formula  space group  functional  V/N [A^3/atom]
AlGa2Ni2  P-3m1, no. 164  GGA-PBEsol  13.4